B3LYP-D4/C-PCM with 12 explicit outer waters predicts that [Ru(C3H4N2)2(OH)(H2O)3]²⁺ in aqueous solution (octahedral, doublet, ligand bound by 2 ring N, protonated at ring N ×2; ligand, in any protonation state: imidazole) has a Ru–N(ligand ring) bond length (mean) of 2.031 Å, a d_avg(Ru–OH) of 1.972 Å, a mean Ru–O(water) bond distance of 2.120 Å, a H-bond count with outer waters (solute as donor) of 9 and a no. of H-bonds accepted from outer H₂O of 3. B3LYP-D4/C-PCM with 12 explicit outer waters predicts that aqueous [Ru(CH2N5)(OH)(H2O)4] (octahedral, singlet, ligand bound by 1 ring N; ligand, in any protonation state: 5-aminotetrazolate) has a Ru–N(ligand ring) bond length (mean) of 2.000 Å, a d_avg(Ru–OH) of 2.111 Å, a mean Ru–O(water) bond distance of 2.172 Å, a H-bond count with outer waters (solute as donor) of 7 and a no. of H-bonds accepted from outer H₂O of 9.